{"compound": "amorphous-phase Ga2O3", "system": "Ga atom (bonded to 4 O; 2.63 Å from the defect) at interstitial H (charge +1; as a hydroxyl; nearest metals Ga at 2.4 Å, Ga at 2.5 Å, Ga at 2.5 Å, Ga at 2.6 Å and Ga at 3.0 Å)", "method": "HSE06 on r²SCAN geometries", "remark": "such values missed their lab check; a learned potential made the glass", "quadrupole coupling C_Q of ⁷¹Ga [MHz]": -12.7}
{"compound": "the reaction BHN(C(CH3)(NCH3))(CH3)* → Me-amd* + BH* on Ru(10-11)", "system": "Me-amd: N,N'-dimethylacetamidinate", "method": "rev-vdW-DF2", "B-N distance in the transition state (breaking bond) [Å]": 2.12, "magnitude of the transition state's imaginary frequency (rigid slab) [cm-1]": 233, "net Bader charge on the adsorbate in the transition state [e]": -0.42, "zero-point correction to the forward barrier [eV]": -0.03}
{"compound": "protolytic elimination of HCl from PtClI(CO)2 + HI to form PtI2(CO)2 in the gas phase", "method": "ωB97X-D3(BJ)", "reaction entropy at 298 K and 1 bar [J/(mol K)]": -12.5, "zero-point contribution to the reaction enthalpy [kJ/mol]": 1.8}
{"compound": "O vacancy near the o-HfO2(100)/a-SiO2 interface", "system": "a-SiO2 side, 0.6 Å from interface 1, local coordination 1 Hf + 1 Si", "method": "HISS", "remark": "one site in one model; the same calculation in HSE06 missed its lab check", "effective correlation energy U (charge +1) [eV]": -1.27, "effective correlation energy U (charge 0) [eV]": 2.84}
{"compound": "single Si vacancy in the near-interface region of Si3N4 on (111)-oriented Si", "system": "1.7 Å on the Si side of interface 1, site bonded to 4 Si atoms", "method": "HSE06", "remark": "one site in one model; the defect moves or rebonds away from this site; this method missed its lab check", "isotropic Si-29 hyperfine coupling of the atom with the most spin (charge state +1) [MHz]": -250.9}
{"compound": "zircon (ZrSiO4)", "system": "P-for-Si substitution next to a F-for-O substitution (P(Si)–F(O)), lowest-energy configuration for each charge state", "method": "DD-r²SCAN", "remark": "the pair may not be bound; not checked against measurements", "transition level above valence band (+2/0) [eV]": 4.66, "pressure coefficient of the transition level's height above the valence band (+2/0) [meV/GPa]": 3, "pressure coefficient of the transition level's depth below the conduction band (+2/0) [meV/GPa]": 24}
{"compound": "amorphous multicomponent oxide with In, Ga and Zn cations in a mole ratio of 1:4:1", "system": "Ga atom (bonded to 5 O; 2.57 Å from the defect) at an O vacancy (charge 0; the missing O was bonded to 1 In, 1 Ga and 1 Zn; nearest metals In at 2.3 Å, Zn at 2.3 Å, Ga at 2.6 Å, Ga at 2.6 Å and Zn at 3.2 Å)", "method": "r²SCAN", "remark": "not checked against measurements; a learned potential made the glass; it may ionize in a larger cell; includes a lasting rearrangement of the glass; with the core hole its sign may differ", "initial-state Ga 1s binding-energy shift (relative to its element's mean in the defect-free film) [eV]": -0.23, "initial-state Ga 1s binding-energy shift (relative to the same atom without the defect) [eV]": -0.16}
{"compound": "amorphous multicomponent oxide with In, Ga and Zn cations in a mole ratio of 5:1:6", "system": "O atom (bonded to 1 In and 3 Zn; 3.43 Å from the defect) at an O vacancy (charge +2; the missing O was bonded to 4 Zn; nearest metals Zn at 2.0 Å, Zn at 2.1 Å, Zn at 2.1 Å, Zn at 2.3 Å and Ga at 3.3 Å)", "method": "r²SCAN", "remark": "not checked against measurements; a learned potential made the glass; without the cell's charged background, about 0.2 eV higher per unit of positive charge; with the core hole its sign may differ", "initial-state O 1s binding-energy shift (relative to its element's mean in the defect-free film) [eV]": 0.39, "initial-state O 1s binding-energy shift (relative to the same atom without the defect) [eV]": 0.17}
{"compound": "3C-carborundum", "space_group": "F-43m", "system": "Mg-for-Si substitution (Mg(Si)), 3C polytype, charge -1, spin 1/2, about C3v symmetry, nucleus: Si with 4 C at 1.88 to 1.89 Å, 3.38 Å from the atom with the most spin, mean of 3 alike", "method": "r²SCAN on HSE06 geometries", "remark": "the isotropic part lacks core polarization", "isotropic ²⁹Si hyperfine coupling a [MHz]": 3.92, "axial ²⁹Si hyperfine coupling b (A∥ = a + 2b) [MHz]": -0.35}
{"compound": "an SnS-type monolayer of Sn2SeTe (Sn and Se above, Sn and Te below)", "system": "relaxed from a polar start", "method": "r²SCAN+rVV10", "remark": "not checked against measurements", "calculated band gap [eV]": 1.02}
{"compound": "α-cristobalite SiO2(101) with 4.9 F per nm²", "system": "etch step (*O)2SiF2 + CF3(g) → (*O)SiF2• + *OCF3 (CF3• breaking the Si-O back bond, from the O side; once the site has reacted with 1 HF), 1.63 nm² cell", "method": "r²SCAN+rVV10", "remark": "other bonds change too; charges from the smooth valence density", "Bader charge of the reacting Si atom at the transition state [e]": 3.29, "Bader charge of the reacting O atom at the transition state [e]": -1.46, "Bader charge of the reacting C atom at the transition state [e]": 1.83}
{"compound": "Zn_Ni at the Σ3 (111)[1-10] STGB in CsCl-type NiAl", "system": "one solute per 0.57 nm² of boundary area", "method": "PBEsol", "remark": "not checked against measurements; the fracture surfaces are metastable", "Rice-Wang change in the work of separation per solute atom (negative if embrittling) (solute at its most stable site on either fracture surface) [eV]": -0.86}
{"compound": "N2-adsorbed hydroxylated wurtzite ZnO(0001) slab with 5.6 bridging OH/nm²", "system": "molecular adsorption, coverage 0.92 nm⁻²", "method": "ωB97M-V//r²SCAN+rVV10", "remark": "not checked against measurements; the slab has an unscreened polarization field", "adsorption energy (negative if bound) [eV]": -0.17}
{"compound": "aqueous species Ga(C10H8N2)(H2O)4³⁺", "system": "octahedral, singlet, ligand bound by 2 ring N; ligand, in any protonation state: 2,2′-bipyridine", "method": "B3LYP-D4/C-PCM with no outer waters", "highest harmonic wavenumber [cm-1]": 3787}
{"compound": "Sc replacing Zn at the 180° (21-30) DW in wurtzite-phase ZnO", "system": "IDB* wall with one kink per 2.5 unit cells, moving by kink propagation, q = +1, wall area per defect 89 Å²", "method": "PBEsol on r²SCAN+rVV10 geometries", "remark": "not checked against measurements; uncorrected for its images' field, which can attract the wall", "binding energy to the wall (positive if they attract) [eV]": 0.061, "size of its energy difference between the two domains [eV]": 0.000}
{"compound": "Mo(110) (clean)", "system": "band of the antisymmetric deformation of CH3 bonded to three Mo (2 modes per cell) at the reacting site before the step Me* + H* → CH4 (earlier: CH4 dissociates at a bond to H), 1.1 nm² surface cell", "method": "r²SCAN+rVV10", "remark": "such values missed their lab check in r2SCAN+rVV10", "harmonic wavenumber of the band's lowest mode [cm-1]": 1305, "harmonic wavenumber of the band's highest mode [cm-1]": 1340}
{"compound": "OH-covered monoclinic HfO2(-111) (2.3 terminal OH nm⁻², 2.3 bridging OH nm⁻²)", "system": "band of the O-H stretch of hydrogen-bonded OH bonded to two Hf (one mode per cell) at the reacting site after the step O-H* + RuCp2 → O-Ru(C5H5)* + CpH, 1.3 nm² surface cell", "method": "PBEsol", "remark": "the product may have lower forms", "mean length of the stretching bonds [Å]": 1.021}
{"compound": "OH-terminated α-Al2O3(0001) with 15.3 bridging OH nm⁻²", "system": "band of the bend of OH bonded to two Al (mixed with the Si-O stretch of O bonded to two Al and Si; the higher in wavenumber of 2 such; 7 modes per cell) at the reacting site before the step O-SiMe3* + ZnEt2 → O-ZnEt* + SiMe3Et (earlier: SiMe3(NMe2) binds at O-H and loses NMe2 as HNMe2), 1.4 nm² surface cell", "method": "r²SCAN+rVV10", "remark": "not checked against measurements", "infrared intensity (per cell, field normal to the surface) [km/mol]": 300}
{"compound": "pristine Si(100) in the p(2×2) buckled-dimer reconstruction after an uptake of 8.5 Cl atoms nm⁻²", "system": "recoil ejection of Cl from the surface, Cl knocked outward at 0° to the surface normal, no atom higher, 1 Cl-Si bond to the substrate, 1.18 nm² supercell at 0 K", "method": "PBEsol on r²SCAN geometries", "remark": "the same calculation in r2SCAN missed its lab check on differences between elements' cohesive energies", "frozen-atom removal energy (to take neutral Cl far away with every atom frozen) [eV]": 4.62}
{"compound": "Ta", "space_group": "Im-3m", "system": "kink in the step along [1-11] on the (110) surface, unreconstructed, from the vicinal (15 10 -3) surface with kinks 10.4 Å apart and terraces 9.1 Å wide, for the Ta atom with 13 neighbours within 3.41 Å", "method": "PBEsol", "outward displacement from the bulk site (normal to the vicinal surface) [Å]": -0.09, "mean change in its bond lengths from the bulk [%]": -1.1, "centre of its occupied d states (relative to the Fermi level) [eV]": -1.84}
{"compound": "perovskite SrZrO3 with 1 Zn and 2 Nb both substituting for Zr per 8 formula units", "system": "space group P-1, lowest-energy configuration sampled, fully relaxed at zero pressure", "method": "DD-PBE0 on r²SCAN+rVV10 geometries", "remark": "not checked against measurements", "calculated band gap [eV]": 4.21}
{"compound": "amorphous In-Zn oxide (In:Zn = 1:2)", "system": "O atom (bonded to 2 In and 2 Zn; 2.63 Å from the defect) at an O vacancy (charge +2; the missing O was bonded to 4 Zn; nearest metals Zn at 2.0 Å, Zn at 2.1 Å, Zn at 2.3 Å, Zn at 2.5 Å and Zn at 3.5 Å)", "method": "HSE06 on r²SCAN geometries", "remark": "such values missed their lab check; a learned potential made the glass; includes a lasting rearrangement of the glass", "quadrupole coupling C_Q of ¹⁷O [MHz]": -1.95}
{"compound": "one adsorbed Pd atom on the bare (110) surface of RuAl", "system": "unreacted with the surface", "method": "PBEsol", "remark": "the same calculation in r2SCAN+rVV10 missed its lab check", "binding energy against the free atom (positive if bound) [eV]": 4.29}
{"compound": "tantalum heminitride", "space_group": "P-31m", "system": "B interstitial (B(i)), a further low-energy defect structure, host N dislodged to an off-lattice position by B taking its site, 6 Ta and 1 N around the B atom, which lies 0.13 Å from the closest ideal N site", "method": "PBEsol on rescaled r²SCAN geometries", "remark": "not checked against measurements; the lowest interstitial has a host atom off its site, which may take a high barrier to reach", "relative energy (above r2SCAN's most stable site, which has B next to 6 Ta, host N displaced off the lattice sites; without zero-point energy) [eV]": 0.05}